First-principles data

Compound	Symmetry	System	Functional	Result
cubic NaLi$_{2}$As	Fm-3m, No. 225	-	G0W0@r2SCAN (with r2SCAN's spin-orbit coupling added)	computed least direct gap by G0W0 with spin-orbit coupling 3.01 eV; computed excess of the least direct gap over the band gap by G0W0 with spin-orbit coupling 0.69 eV
Th3NiPt2	Cmcm	-	r2SCAN	density 13.33 g/cm³; energy above competing phases 21 meV/atom; cohesive energy 6.62 eV/atom; states at Fermi level 0.64 per eV per atom
monoclinic Zr$_{8}$C$_{5}$O$_{4}$	C2/m, No. 12	-	r2SCAN	energy of formation -1.94 eV/atom
Nb2WC3	P-62m	(10-10) surface	r2SCAN	work function 4.13 eV